tetragonal Fe3CoMn2 (P4/mmm) | MACE-MPA-0 (machine-learned potential) | bulk modulus K 116 GPa
CoNi3 (R-3m) | PBEsol (remark: without LO-TO splitting) | highest optical phonon frequency at Γ 310 cm⁻¹
hexagonal ZrAgAl (P-6m2), uniaxial strain ε = +1.5% along [0001] | BLYP | min. optical phonon freq. at Γ (imag. as negative) 95.26 cm⁻¹
cubic AgICl6 (Fm-3m) | PBEsol | theoretical band gap E_g 0.00 eV